formula; space group; system; functional; remark; result
Mg2ScZn; P4mm; (110) surface, 4.4 Å film; HSE; doubtful: it includes the strain energy of another functional's geometry; surface energy 0.91 J/m²
Rb4SbAsSn2H2; Pm; -; PET-OMat-S (machine-learned potential); -; volume 34.6 Å³ per atom